| formula | space group | functional | E_f [eV atom⁻¹] | lab value |
|---|---|---|---|---|
| ordered K0.5Na0.5SbO3 | R-3 | r2SCAN meta-GGA | -1.8 | - |
| Ta2Re4B3 | Ima2 | r²SCAN+rVV10 | -0.4 | - |
| L10 MnGa | - | r2SCAN meta-GGA | -0.2 | - |
| CaMg3(CO3)4 | R32 | r2SCAN meta-GGA | -2.3 | formation enthalpy -4529.6 kJ/mol (huntite, 298.15 K) |
| K2PdP2 | Cmcm | r²SCAN+rVV10 | -0.4 | - |
| NaCa3Gd4Ti3Ta4NbO28 | P1 | r2SCAN meta-GGA | -3.4 | - |
| Li2GaC3 | P-3m1 | r2SCAN meta-GGA | -0.1 | - |
| ScMgAl2 | P3m1 | r²SCAN+rVV10 | -0.3 | - |
| Ta5Nb4Ni28 | C2/m | r2SCAN meta-GGA | -0.3 | - |
| BaAs2O6 | C2 | r²SCAN+rVV10 | -1.9 | - |
| Zr2CH2 | P-3m1 | r2SCAN meta-GGA | -0.9 | - |
| Fe8NiPd3 | P4/mmm | r2SCAN meta-GGA | 0.0 | - |
| GaSbO4 (gallium antimonate) | I4_1md | r2SCAN meta-GGA | -1.8 | - |
| LiC6 | P6/mmm | r2SCAN meta-GGA | 0.0 | - |
| MgMnGe | Pnma | r2SCAN meta-GGA | -0.3 | - |
| KTaSb2O6 | Pc | r2SCAN meta-GGA | -2.0 | - |
| In2Ti9N8 | P-3m1 | r2SCAN meta-GGA | -1.7 | - |
| RbInIBr | Pnma | HSE06+D3 | -1.2 | - |
| Ca4LuO(BO3)3 (lutetium calcium oxyborate) | Cm | r2SCAN meta-GGA | -3.2 | - |
| Ti2FeNiSb2 | I-42d | LAK | -0.4 | - |
| V2Rh2Ge9 | Imm2 | HSE06 hybrid DFT | -0.2 | - |
| Zn2AlO2N | Cmc2_1 | r²SCANh | -1.7 | - |
| MoTe3O9 | R-3 | r²SCAN+rVV10 | -1.4 | - |
| SrHgO2 | R-3m | r2SCAN meta-GGA | -1.9 | - |